Q: What does r²SCAN+rVV10 give for TlHgSbTe3 [Cmc21]?
A: The first-neighbor distance r(Hg–Te) is 2.79 Å, the first-neighbor distance r(Sb–Te) is 2.93 Å and the first-neighbor distance r(Tl–Te) is 3.47 Å.

Q: What does r²SCAN give for Y3PdSn3Ge2 [P-62m]?
A: The first-neighbor distance r(Pd–Sn) is 2.81 Å, the first-neighbor distance r(Sn–Ge) is 2.89 Å and the first-neighbor distance r(Y–Pd) is 3.03 Å.

Task: estimate the r²SCAN result for Rb2KF6 [Pm].
Answer: nearest-neighbour spacing d(F–F) 1.96 Å, first-neighbor distance r(K–F) 2.72 Å and first-neighbor distance r(Rb–F) 2.83 Å

Q: What does r²SCAN give for CdInSiF6 [C2]?
A: The first-neighbor distance r(Si–F) is 1.67 Å, the first-neighbor distance r(In–F) is 2.42 Å and the first-neighbor distance r(Cd–F) is 2.47 Å.

Task: estimate the r²SCAN result for BaIn2Sn3 [C2/m].
Answer: nearest-neighbour spacing d(Sn–Sn) 2.93 Å, first-neighbor distance r(In–Sn) 3.00 Å and first-neighbor distance r(Ba–Sn) 3.63 Å

Q: What does r²SCAN+U give for BiCuCr2O8 [I-4m2]?
A: The first-neighbor distance r(Cr–O) is 1.64 Å, the first-neighbor distance r(Cu–O) is 2.26 Å and the first-neighbor distance r(Bi–O) is 2.29 Å.

Task: estimate the r²SCAN+rVV10 result for KNaSrBr4 [Imma].
Answer: first-neighbor distance r(Na–Br) 2.91 Å, first-neighbor distance r(Sr–Br) 2.99 Å and first-neighbor distance r(K–Br) 3.14 Å

Q: What does r²SCAN+rVV10 give for Cs2EuCl4 [I4/mmm]?
A: The first-neighbor distance r(Eu–Cl) is 2.77 Å and the first-neighbor distance r(Cs–Cl) is 3.36 Å.

Q: What does r²SCAN give for Ba2PdGa3 [Fmmm]?
A: The nearest-neighbour spacing d(Ga–Ga) is 2.51 Å, the first-neighbor distance r(Pd–Ga) is 2.55 Å, the first-neighbor distance r(Ba–Pd) is 3.41 Å and the first-neighbor distance r(Ba–Ga) is 3.48 Å.

Task: estimate the r²SCAN result for YMg8Ni4 [I4/mmm].
Answer: first-neighbor distance r(Mg–Ni) 2.67 Å and first-neighbor distance r(Y–Mg) 3.08 Å

Task: estimate the r²SCAN+rVV10 result for cadmium hypophosphite (Cd(H2PO2)2) [C2/c].
Answer: first-neighbor distance r(H–P) 1.41 Å, first-neighbor distance r(P–O) 1.50 Å and first-neighbor distance r(Cd–O) 2.22 Å

Q: What does r²SCAN+rVV10 give for AuRhTe4 [C2/m]?
A: The first-neighbor distance r(Rh–Te) is 2.63 Å and the first-neighbor distance r(Au–Te) is 2.70 Å.

Q: What does r²SCAN give for CuScSnSe3 [Pnma]?
A: The first-neighbor distance r(Cu–Se) is 2.42 Å, the first-neighbor distance r(Sc–Se) is 2.70 Å and the first-neighbor distance r(Sn–Se) is 2.75 Å.

Q: What does r²SCAN give for Cu2GeTe2S [Imm2]?
A: The first-neighbor distance r(Cu–S) is 2.26 Å, the first-neighbor distance r(Ge–S) is 2.43 Å and the first-neighbor distance r(Cu–Te) is 2.55 Å.

Q: What does r²SCAN give for Rh2PtBi4 [Fdd2]?
A: The first-neighbor distance r(Rh–Bi) is 2.70 Å and the first-neighbor distance r(Pt–Bi) is 2.74 Å.

Q: What does r²SCAN give for Ti4SnSe8 [R-3m]?
A: The first-neighbor distance r(Ti–Se) is 2.57 Å and the first-neighbor distance r(Sn–Se) is 2.89 Å.

Q: What does r²SCAN give for Ca2Cu3ZnAl4 [P-4m2]?
A: The first-neighbor distance r(Cu–Al) is 2.45 Å, the first-neighbor distance r(Zn–Al) is 2.51 Å and the first-neighbor distance r(Ca–Al) is 3.19 Å.

Q: What does r²SCAN give for Mn3Fe2 [P4_132]?
A: The nearest-neighbour spacing d(Fe–Fe) is 2.40 Å and the first-neighbor distance r(Mn–Fe) is 2.62 Å.

Task: estimate the r²SCAN result for KBaYB6O12 [R3].
Answer: first-neighbor distance r(B–O) 1.32 Å, first-neighbor distance r(Y–O) 2.26 Å, first-neighbor distance r(Ba–O) 2.79 Å and first-neighbor distance r(K–O) 2.93 Å

Q: What does r²SCAN give for Zn3Ga4Al2 [P3m1]?
A: The first-neighbor distance r(Ga–Al) is 2.71 Å, the nearest-neighbour spacing d(Al–Al) is 2.79 Å, the nearest-neighbour spacing d(Ga–Ga) is 2.79 Å, the first-neighbor distance r(Zn–Al) is 2.79 Å and the nearest-neighbour spacing d(Zn–Zn) is 2.79 Å.

Q: What does r²SCAN give for YSc2Ni4Ge4 [Immm]?
A: The first-neighbor distance r(Ni–Ge) is 2.40 Å, the first-neighbor distance r(Sc–Ge) is 2.76 Å and the first-neighbor distance r(Y–Ge) is 2.87 Å.

Q: What does r²SCAN+rVV10 give for Al2SnTe [I-42d]?
A: The first-neighbor distance r(Al–Sn) is 2.63 Å and the first-neighbor distance r(Al–Te) is 2.75 Å.

Q: What does r²SCAN+rVV10 give for Li2PaSn3Se6 [C2/m]?
A: The first-neighbor distance r(Li–Se) is 2.83 Å, the first-neighbor distance r(Pa–Se) is 2.85 Å and the first-neighbor distance r(Sn–Se) is 2.93 Å.

Task: estimate the r²SCAN result for SrPd2GaSn [P4/nmm].
Answer: first-neighbor distance r(Pd–Ga) 2.54 Å, first-neighbor distance r(Pd–Sn) 2.67 Å and first-neighbor distance r(Sr–Ga) 3.42 Å

Task: estimate the r²SCAN result for Mg8Ag2Au [C2/m].
Answer: first-neighbor distance r(Mg–Au) 2.71 Å and first-neighbor distance r(Mg–Ag) 2.79 Å

Q: What does r²SCAN give for Nb2SbO6 [C2/c]?
A: The first-neighbor distance r(Nb–O) is 1.84 Å and the first-neighbor distance r(Sb–O) is 2.02 Å.

Task: estimate the r²SCAN+rVV10 result for InSn3Bi [P2_1/m].
Answer: first-neighbor distance r(Sn–Bi) 3.04 Å, first-neighbor distance r(In–Sn) 3.11 Å and nearest-neighbour spacing d(Sn–Sn) 3.16 Å

Q: What does r²SCAN give for Ca2CuGa [P21/m]?
A: The first-neighbor distance r(Cu–Ga) is 2.43 Å and the first-neighbor distance r(Ca–Cu) is 3.03 Å.

Task: estimate the r²SCAN+rVV10 result for Sc6SnTe5 [C2/m].
Answer: first-neighbor distance r(Sc–Sn) 2.84 Å and first-neighbor distance r(Sc–Te) 2.93 Å

Q: What does r²SCAN+rVV10 give for YBiPdSe3 [Cmcm]?
A: The first-neighbor distance r(Pd–Se) is 2.56 Å, the first-neighbor distance r(Bi–Pd) is 2.78 Å and the first-neighbor distance r(Y–Se) is 2.87 Å.

Q: What does r²SCAN+rVV10 give for RbPbMgCl6 [P-31c]?
A: The first-neighbor distance r(Mg–Cl) is 2.51 Å, the first-neighbor distance r(Pb–Cl) is 2.71 Å and the first-neighbor distance r(Rb–Cl) is 3.24 Å.

Task: estimate the r²SCAN+rVV10 result for Cs2SeCl4 [I4/mmm].
Answer: first-neighbor distance r(Se–Cl) 2.47 Å and first-neighbor distance r(Cs–Cl) 3.50 Å